Simulation summary

## MoSi₂(001) deposited on Si₂N₂O(110)
r2SCAN+rVV10 results
minimum interfacial distance: 1.76 Å
interface dipole (ID): -0.323 eV

## Nb₃Te(111) deposited on MgGeO₃(111̄)
r2SCAN+rVV10 results
minimum interfacial distance: 1.83 Å
interface dipole (ID): -1.26 eV

## AgCuS(010) deposited on Ge(100)
r2SCAN+rVV10 results
minimum interfacial distance: 2.34 Å
interface dipole (ID): 0.364 eV

## HoTl(100) deposited on NaCl(100)
r2SCAN+rVV10 results
minimum interfacial distance: 2.75 Å
interface dipole (ID): 1.66 eV

## ZrSi₂(001) deposited on LiNbO₃(112̄0)
r2SCAN+rVV10 results
minimum interfacial distance: 1.70 Å

## F-43m AlP(100) on P-43m Cu3NbS4(100), fit 2
r2SCAN+rVV10 results
minimum interfacial distance: 2.22 Å

## ZnIn₂Se₄(001) deposited on Si(100), lattice match 3
r2SCAN+rVV10 results
minimum interfacial distance: 2.35 Å
interface dipole (ID): 0.0755 eV

## ThGe(100) deposited on LiC(112)
r2SCAN+rVV10 results
minimum interfacial distance: 1.93 Å
interface dipole (ID): 0.894 eV